DFT results

1. thallium(I) tellurite (Tl2TeO3) (C2/m): DFT-PBEsol mean distance from the Tl site to its first shell of neighbours 2.786 Å
2. Na6ZnTl2 (C2/m): DFT-PBEsol mean distance from the Tl site to its first shell of neighbours 2.638 Å
3. TlGaSeTe (C2): DFT-PBE mean distance from the Tl site to its first shell of neighbours 3.572 Å